NiPdAu2In8 (I4/mmm) by DFT (PBEsol) → formation energy -0.27 eV/atom
Ga2BAs3 (P3m1) by DFT (PBEsol) → formation energy -0.04 eV/atom
Mg2Cd3S2Te3 (Imm2) by MACE-MPA-0 (machine-learned potential) → formation energy -0.72 eV/atom
CsTcF6 (Fm-3m) by DFT (r2SCAN) → formation energy -2.45 eV/atom